## hexagonal close-packed elemental ruthenium (10-10), film thickness 9.3 Å
LDA results
mean distance to the nearest neighbour: 2.581 Å
distance between the film's outermost nuclei: 7.485 Å
shortest distance between two atoms: 2.566 Å

## ordered Mg0.4Cd0.2Zn0.4Te (010) in Imm2, film thickness 8.9 Å
r²SCAN results
mean distance to the nearest neighbour: 2.683 Å
distance between the film's outermost nuclei: 7.356 Å
shortest distance between two atoms: 2.596 Å

## GaCu3 (0001) in P63/mmc, film thickness 4.3 Å
PBE results
mean distance to the nearest neighbour: 2.615 Å
distance between the film's outermost nuclei: 2.423 Å
shortest distance between two atoms: 2.611 Å

## Nb in Im-3m, (111) surface, 6.7 Å film
PBE results
mean distance to the nearest neighbour: 2.682 Å
distance between the film's outermost nuclei: 5.044 Å
shortest distance between two atoms: 2.522 Å

## Zn3CuAg (11-20) in P3m1, film thickness 8.5 Å
PBE results
mean distance to the nearest neighbour: 2.545 Å
distance between the film's outermost nuclei: 6.488 Å
shortest distance between two atoms: 2.489 Å

## LiGaSe2 (lithium gallium diselenide) in R3m, (11-20) face, film thickness 4.1 Å
PBE results
mean distance to the nearest neighbour: 2.368 Å
distance between the film's outermost nuclei: 2.821 Å
shortest distance between two atoms: 2.299 Å

## MgPb3O4 in I4mm, sheet, 1 layer
rev-vdW-DF2 results
mean distance to the nearest neighbour: 2.128 Å
height between the outermost atoms: 2.380 Å
lattice constant a: 5.653 Å

## V3B4 (100) in Immm, film thickness 4.4 Å
PBEsol results
mean distance to the nearest neighbour: 1.928 Å
distance between the film's outermost nuclei: 2.957 Å
shortest distance between two atoms: 1.708 Å

## TiO, (11-20) film, about 8 Å thick, with Si for the outermost Ti
PBEsol results
mean distance to the nearest neighbour: 1.995 Å
height between the outermost atoms: 7.208 Å
distance from a replaced site to the nearest atom of the rest of the film: 1.884 Å

## yttrium hypocarbide electride (11-20) in R-3m, film thickness 8.9 Å
r²SCAN results
mean distance to the nearest neighbour: 2.341 Å
distance between the film's outermost nuclei: 7.201 Å
shortest distance between two atoms: 2.286 Å

## MnCoKAs2 (100) in I-4m2, film thickness 7.6 Å
PBEsol results
mean distance to the nearest neighbour: 2.497 Å
distance between the film's outermost nuclei: 6.099 Å
shortest distance between two atoms: 2.184 Å

## hexagonal trisodium bismuthide (0001) in P63/mmc, film thickness 4.8 Å
PBEsol results
mean distance to the nearest neighbour: 3.102 Å
distance between the film's outermost nuclei: 3.081 Å
shortest distance between two atoms: 3.081 Å

## MnO (manganous oxide), (110) surface slab, thickness of about 9 Å, with substitution of the outermost Mn by Co
PBE results
mean distance to the nearest neighbour: 2.060 Å
height between the outermost atoms: 7.253 Å
distance from a replaced site to the nearest atom of the rest of the film: 2.036 Å

## ordered Sn0.5Ge0.5F2 in P21, isolated sheet, 2-layer slab
rVV10 results
mean distance to the nearest neighbour: 2.018 Å
height between the outermost atoms: 14.74 Å
mean spacing of the layers: 7.901 Å

## VSe2 (vanadium(IV) selenide) in P-3m1, isolated sheet, 1-layer
PBE+D3(BJ) results
remark: not the ground state
mean distance to the nearest neighbour: 2.476 Å
height between the outermost atoms: 3.177 Å
lattice constant a: 3.289 Å

## HfTi3 in Imm2, (100) surface, 7.5 Å film
PBEsol results
mean distance to the nearest neighbour: 2.780 Å
distance between the film's outermost nuclei: 5.892 Å
shortest distance between two atoms: 2.745 Å

## rutile chromium(IV) oxide (001) in P42/mnm, film thickness 5.8 Å
PBEsol results
mean distance to the nearest neighbour: 1.754 Å
distance between the film's outermost nuclei: 4.665 Å
shortest distance between two atoms: 1.722 Å

## ordered Sc2Se0.5S2.5, isolated sheet
PBE results
mean distance to the nearest neighbour: 2.498 Å
height between the outermost atoms: 6.298 Å
lattice constant a: 3.534 Å
lattice constant b: 13.88 Å
mean distance from S to its 3 nearest neighbours: 2.567 Å

## B2 RuSc (110) in Pm-3m, film thickness 9.1 Å
PBE results
mean distance to the nearest neighbour: 2.723 Å
distance between the film's outermost nuclei: 6.715 Å
shortest distance between two atoms: 2.722 Å

## SnP3 (tin triphosphide) in R-3m, (10-11) face, film thickness 16.3 Å
PBEsol results
mean distance to the nearest neighbour: 2.325 Å
distance between the film's outermost nuclei: 14.12 Å
shortest distance between two atoms: 2.193 Å

## orthorhombic platinum monosilicide (010), film thickness 7.2 Å
r²SCAN results
mean distance to the nearest neighbour: 2.370 Å
distance between the film's outermost nuclei: 5.361 Å
shortest distance between two atoms: 2.343 Å

## Fe2P-type Pt2Ge (10-10) in P-62m, film thickness 17.6 Å
PBEsol results
mean distance to the nearest neighbour: 2.480 Å
distance between the film's outermost nuclei: 15.82 Å
shortest distance between two atoms: 2.365 Å

## ordered RbCl0.5Br0.5 (110) in P4/mmm, film thickness 14.5 Å
PBE results
mean distance to the nearest neighbour: 3.467 Å
distance between the film's outermost nuclei: 11.84 Å
shortest distance between two atoms: 3.375 Å

## WNbGe2Si2 (010) in Cm, film thickness 6.6 Å
PBEsol results
mean distance to the nearest neighbour: 2.564 Å
distance between the film's outermost nuclei: 5.047 Å
shortest distance between two atoms: 2.512 Å